At the r²SCAN ΔSCF on r²SCAN+rVV10 geometries level, a Cl atom (in Cl3HW; bonded to W; Cl-W 2.27 Å) of the adsorbed product of the step O-WCl4* + AlHMe2 → O-WHCl3* + AlMe2Cl (earlier: WCl5 binds at O-H and loses Cl as HCl) on α-cristobalite SiO₂(101) surface with 4.9 single silanol groups per nm² (surface concentration Γ = 0.61 nm⁻²) (remark: not checked against measurements; the product may have lower forms; less sure, as electrons probably drifted into a level that the hole pulls down) shows a Cl 2p3/2 core-electron binding energy shift (ΔCEBE) relative to Cl bound to H in an isolated HCl molecule of -2.67 eV and a Cl 2p3/2 core-level shift minus its initial-state part, relative to Cl bonded to H in gas-phase HCl of -2.52 eV. According to PBEsol ΔSCF on r²SCAN+rVV10 geometries, a Cl atom (bonded to Ti, and to Hf of the surface) of intact adsorbed TiCl4 on amorphous HfO₂ surface at a coverage of 6.7 F atoms per nm² (surface concentration Γ = 0.84 nm⁻²) (remark: not checked against measurements; one small patch, and a learned potential made the glass; the surface is metastable, as it has a lower form; a bond of the surface opens) has a Cl 2p3/2 core-electron binding energy shift (ΔCEBE) relative to Cl bound to Ti in an isolated TiCl₄ molecule of -1.73 eV.